First-principles data

Calculations on PdSn in Pnma with AM05 yield a near-Fermi-level density of states (DOS, window half-width ≈ 0.4 eV) of 0.258 states/eV per atom. With GGA-PBEsol, we obtain for Al10Cu2MoW3 in P4/mmm, no. 123 (biaxially strained by +0.5% in the (001) plane) a mean atomic volume of 14.5 Å^3/atom. With PET-OMat-S (machine-learned potential), we obtain for KLaHf2O6 in Amm2 (at 2.5 GPa) a mean atomic volume of 13.8 Å^3/atom. Calculations on PtCo7Nb3Ti in R3m, no. 160 with BEEF-vdW yield a calculated band-gap energy of 0.00 eV. Calculations on ordered Hf0.75Zr0.25Ru in C2/m, no. 12 with HISS (remark: doubtful: it includes the strain energy of another functional's geometry) yield a total-energy difference E − E(ordered Pmmm) of -0.052 meV per atom. With r²SCAN, we obtain for CdSnMg2Se4 in C2/m, no. 12 a calculated lowest direct bandgap of 1.876 eV. With BEEF-vdW, we obtain for TiMo4Ge3 in I4/mmm a near-Fermi-level density of states (DOS, window half-width ≈ 0.2 eV) of 0.905 states/eV per atom. With HSE, we obtain for Zn2Cd3MgS6 in P3m1, no. 156 (biaxially strained by -2% in the (11-20) plane) a unit cell dimension a of 3.987 angstrom, a lattice constant c of 19.42 angstrom, a ρ of 4.167 g/cm^3, a mean distance to the closest neighbouring atom of 2.422 angstrom, a shortest Cd–X distance (X in the first shell) of 2.498 angstrom and a longest center-to-vertex distance in the Cd coordination polyhedron of 2.528 angstrom. With SevenNet-l3i5 (machine-learned potential), we obtain for PbAu2Sb in P4/mmm, no. 123 an E_f of -0.04 eV/atom. With HSE, we obtain for La3NbO7 in Pnma (+2.4% biaxial strain in the (100) plane, other dimensions held) a calculated lowest direct bandgap of 4.544 eV and an orientationally averaged effective hole mass (harmonic average) of 2.900 mₑ. Calculations on RuPtP in F-43m (-0.5% biaxial strain in the (110) plane) with GGA-PBEsol yield a mean atomic volume of 14.1 Å^3/atom. Calculations on Co2Pt4AuCu in P4mm (+1.5% biaxial strain in the (110) plane) with GGA-PBEsol yield a near-Fermi-level density of states (DOS, window half-width ≈ 0.2 eV) of 0.885 states/eV per atom, a spin polarization around the Fermi energy of -47.04 %, a maximum spin magnetic moment on a single atom of 1.970 μ_B, an energy difference ΔE with respect to the unstrained lattice of 4.655 meV per atom and a mean in-plane normal stress in the tension-positive convention of 3.416 GPa. With PBE0@PBE, we obtain for a 2D slab of InSe (indium monoselenide) a valence band maximum below the vacuum level of 6.74 eV. Calculations on Al6Mg2N in Fm-3m, no. 225 (using the Mg2Sc6N cell parameters) with GGA-PBEsol yield a mean distance to the closest neighbouring atom of 2.300 angstrom and a mean first-shell distance at the Al site of 2.041 angstrom. With mBEEF, we obtain for Ag2CrSe2F in Pmmn (spins ferromagnetic) a total magnetic moment per atom of 0.50 Bohr magnetons per atom. Calculations on Sn8PdNi in C222, no. 21 with GGA-PBEsol yield an E_f of -0.23 eV/atom.